Calculated properties

1. ZrTe2 (P-3m1, #164), (0001)-plane biaxial strain: +2%, cell clamped out of plane: PBE+D3(BJ) average nearest-neighbor distance 2.896 Å, shortest center-to-vertex distance in the Te coordination polyhedron 2.896 Å, d_max from Te to its first coordination shell 2.896 Å
2. Hg3ZnCdSeTe4 (Cm), +2.4% biaxial strain in the (010) plane, other dimensions held: GGA-PBE average nearest-neighbor distance 2.780 Å, shortest center-to-vertex distance in the Se coordination polyhedron 2.750 Å, d_max from Se to its first coordination shell 2.792 Å
3. YSc2N3 (C2/m, #12), keeping the Sc2InN3 lattice: GGA-PBEsol average nearest-neighbor distance 2.216 Å, average Y-site bond length (6 nearest neighbors) 2.318 Å
4. In2Ni3PBr (R3m, #160), (0001)-plane biaxial strain: +2%, cell clamped out of plane: GGA-PBEsol average nearest-neighbor distance 2.339 Å, shortest center-to-vertex distance in the Br coordination polyhedron 2.359 Å, d_max from Br to its first coordination shell 2.359 Å
5. MoWS4 (P-6m2, #187), (0001)-plane biaxial strain: +2%, cell clamped out of plane: PBE+D3(BJ) average nearest-neighbor distance 2.418 Å, shortest center-to-vertex distance in the W coordination polyhedron 2.421 Å, d_max from W to its first coordination shell 2.421 Å
6. orthorhombic MnCu2GeS4, +4.5% shear, axes [001] and [100]: GGA-PBE average nearest-neighbor distance 2.297 Å, shortest center-to-vertex distance in the Cu coordination polyhedron 2.297 Å, d_max from Cu to its first coordination shell 2.333 Å
7. Ti2CN (R-3m), +2.25% shear strain between [0001] and [11-20]: r²SCAN average nearest-neighbor distance 2.120 Å, shortest center-to-vertex distance in the C coordination polyhedron 2.119 Å, d_max from C to its first coordination shell 2.146 Å
8. Al8Cu2PtRu (C222, #21), (001)-plane biaxial strain: -2.25%, cell clamped out of plane: r²SCAN average nearest-neighbor distance 2.498 Å, shortest center-to-vertex distance in the Al coordination polyhedron 2.517 Å, d_max from Al to its first coordination shell 3.262 Å
9. BP (Fmm2, #42), keeping the BAs lattice: rev-vdW-DF2 average nearest-neighbor distance 1.954 Å, average P-site bond length (3 nearest neighbors) 1.956 Å
10. stannite-type SnHgCu2Se4, +0.75% shear, axes [001] and [110]: GGA-PBE average nearest-neighbor distance 2.501 Å, shortest center-to-vertex distance in the Hg coordination polyhedron 2.721 Å, d_max from Hg to its first coordination shell 2.721 Å
11. Sn2S3Se (Pm, #6), (100)-plane biaxial strain: +3%, cell clamped out of plane: PBE+D3(BJ) average nearest-neighbor distance 2.636 Å, shortest center-to-vertex distance in the Se coordination polyhedron 2.725 Å, d_max from Se to its first coordination shell 2.728 Å
12. Al4CuRh (I422, #97), +3.6% uniaxial deformation along [001], cell otherwise fixed: GGA-PBEsol average nearest-neighbor distance 2.576 Å, shortest center-to-vertex distance in the Al coordination polyhedron 2.576 Å, d_max from Al to its first coordination shell 3.289 Å
13. MoWTe4 (P21/m, #11), +4.5% shear, axes [010] and [001]: PBE+D3(BJ) average nearest-neighbor distance 2.728 Å, shortest center-to-vertex distance in the Mo coordination polyhedron 2.697 Å, d_max from Mo to its first coordination shell 2.874 Å
14. Pb3Si5 (Pmm2, #25), keeping the Sn3Si5 lattice: GGA-PBEsol average nearest-neighbor distance 2.446 Å, average Pb-site bond length (4 nearest neighbors) 2.679 Å
15. VW3S8 (Imm2, #44), +1% uniaxial deformation along [100], cell otherwise fixed: PBE+D3(BJ) average nearest-neighbor distance 2.382 Å, shortest center-to-vertex distance in the W coordination polyhedron 2.381 Å, d_max from W to its first coordination shell 2.412 Å
16. PtNiFe2B4 (Pm, #6), (001)-plane biaxial strain: -3%, cell clamped out of plane: GGA-PBEsol average nearest-neighbor distance 1.927 Å, shortest center-to-vertex distance in the B coordination polyhedron 1.787 Å, d_max from B to its first coordination shell 2.262 Å
17. Al4Te2SeS (P3m1, #156), (0001)-plane biaxial strain: +3%, cell clamped out of plane: PBE+D3(BJ) average nearest-neighbor distance 2.547 Å, shortest center-to-vertex distance in the Se coordination polyhedron 2.528 Å, d_max from Se to its first coordination shell 2.528 Å
18. PVO4 (Cmmm, #65), keeping the PNbO4 lattice: GGA-PBEsol average nearest-neighbor distance 1.802 Å, average V-site bond length (6 nearest neighbors) 2.036 Å
19. ZrO2 (I41/amd, #141), keeping the TiO2 lattice: GGA-PBEsol average nearest-neighbor distance 1.921 Å, average Zr-site bond length (6 nearest neighbors) 1.957 Å
20. LaTiFe4Si4 (C2/m), +3% uniaxial strain along [010], other dimensions held: GGA-PBE average nearest-neighbor distance 2.390 Å, shortest center-to-vertex distance in the Si coordination polyhedron 2.207 Å, d_max from Si to its first coordination shell 2.511 Å
21. Bi4In3Ag5 (Pmm2, #25), keeping the Ag5In3Sb4 lattice: GGA-PBEsol average nearest-neighbor distance 2.948 Å, average distance from the Bi site to the atoms in its nearest-neighbour shell 3.104 Å
22. cubic CdF2, keeping the CaF2 lattice: GGA-PBEsol average nearest-neighbor distance 2.349 Å, average Cd-site bond length (8 nearest neighbors) 2.349 Å
23. cubic TiSrO3 (Pm-3m, #221), +2.4% uniaxial deformation along [111], cell otherwise fixed: LDA average nearest-neighbor distance 2.103 Å, shortest center-to-vertex distance in the O coordination polyhedron 1.946 Å, d_max from O to its first coordination shell 1.946 Å
24. γ-Co2SiO4, (001)-plane biaxial strain: +1%, cell clamped out of plane: GGA-PBE average nearest-neighbor distance 1.794 Å, shortest center-to-vertex distance in the Si coordination polyhedron 1.670 Å, d_max from Si to its first coordination shell 1.670 Å
25. In2BAs3 (P3m1, #156), keeping the Ga2BAs3 lattice: GGA-PBE average nearest-neighbor distance 2.266 Å, average In-site bond length (4 nearest neighbors) 2.466 Å
26. NbTa2C3 (P-62m, #189), keeping the Ta2NbN3 lattice: r²SCAN average nearest-neighbor distance 2.127 Å, average C-site bond length (5 nearest neighbors) 2.143 Å
27. HfSi3O8 (P2, #3), (001)-plane biaxial strain: +1.5%, cell clamped out of plane: GGA-PBE average nearest-neighbor distance 1.812 Å, shortest center-to-vertex distance in the O coordination polyhedron 1.727 Å, d_max from O to its first coordination shell 2.026 Å
28. 2H-WSe2, -3.6% uniaxial deformation along [0001], cell otherwise fixed: PBE+D3(BJ) average nearest-neighbor distance 2.530 Å, shortest center-to-vertex distance in the Se coordination polyhedron 2.530 Å, d_max from Se to its first coordination shell 2.530 Å
29. BeK4PAs (R3m, #160), +2.25% shear, axes [1-100] and [0001]: GGA-PBE average nearest-neighbor distance 2.779 Å, shortest center-to-vertex distance in the Be coordination polyhedron 1.990 Å, d_max from Be to its first coordination shell 2.096 Å
30. WIn2B2 (Imm2), on the lattice of WAl2B2: GGA-PBEsol average nearest-neighbor distance 1.996 Å, average In-site bond length (7 nearest neighbors) 2.461 Å
31. Y6ScInN8 (R-3m), -3% biaxial strain in the (10-10) plane, other dimensions held: GGA-PBEsol average nearest-neighbor distance 2.321 Å, shortest center-to-vertex distance in the Y coordination polyhedron 2.319 Å, d_max from Y to its first coordination shell 2.399 Å
32. TiZr3Hf3N7 (I4mm, #107), (100)-plane biaxial strain: -3.6%, cell clamped out of plane: GGA-PBE average nearest-neighbor distance 2.155 Å, shortest center-to-vertex distance in the Zr coordination polyhedron 2.114 Å, d_max from Zr to its first coordination shell 2.239 Å